Calculated properties

formula  symmetry  system  functional  remark  [E(slab + n F) − E(slab) − (n/2) E(F2)]/n without ZPE [eV]
Mo  Im-3m  free-standing 0.63 nm thick (100) film, 4 atomic layers, with 10.1 F atoms/nm² adsorbed in an ordered layer on the top face  RPBE on rescaled r2SCAN geometries  not checked against measurements  -4.02